{"compound": "iodine loss from adsorbed CH3CH2I (CH3CH2I* → C2H5* + I*) on the Ru(0001) slab carrying 1.9 preadsorbed C5H4Me groups per nm²", "system": "in-plane cell area 1.59 nm²", "method": "optB88-vdW//rev-vdW-DF2", "remark": "the same calculation in rev-vdW-DF2 missed its lab check on clean surfaces' barriers; any barrier to entering the layer is left out; further bonds break past the saddle", "energy of the transition state relative to the gas-phase reactant [eV]": -1.12}